DFT results

melt-quenched amorphous InGaZnO$_4$ (quench rate 3 K/ps), Ga atom (bonded to 4 O; 2.96 Å from the defect) at an O vacancy (charge +2; the missing O was bonded to 2 In and 2 Ga; nearest metals Ga at 2.0 Å, Ga at 2.3 Å, In at 2.5 Å, In at 2.5 Å and Ga at 3.0 Å) / r2SCAN meta-GGA (remark: not checked against measurements; a learned potential made the glass; without the cell's charged background, about 0.2 eV higher per unit of positive charge; with the core hole its sign may differ) / Ga 1s binding energy shift in the initial-state approximation, relative to the Ga mean in the pristine film 0.19 eV / initial-state gallium 1s core-electron binding energy minus that of the same atom without the defect 0.03 eV